First-principles data

According to PET-MAD-S 1.6 (machine-learned potential), a neutral W vacancy (site 2 of 3) in TaW3S8 (space group Pmm2) (24-atom cell, from the pure elements) (remark: doubtful: it includes the strain energy of another functional's geometry) has an E_form of 5.59 eV.

According to PBE+D3(BJ), ZrTiCl8 (space group P2) has an atomic volume of 25.9 Å³ per atom.

According to DFT (LDA), B substituting for Si in PbSiGe2 (space group P-4m2) (1 in 8) (remark: doubtful: it includes the strain energy of another functional's geometry) has an energy of substitution of 1.00 eV.

At the DFT-PBEsol level, a (010) slab of MoPt2-type VNi2 (slab thickness = 7.0 Å) shows a surface energy of 3.22 J/m².